[GGA-PBEsol] monoclinic AgGaHg2O4 in P2/m, monoclinic: mean bond length between the Hg site and its 6 nearest neighbours = 2.659 angstrom
[GGA-PBE] monoclinic HgMgO8W2 in P2, monoclinic: mean bond length between the Hg site and its 6 nearest neighbours = 2.344 angstrom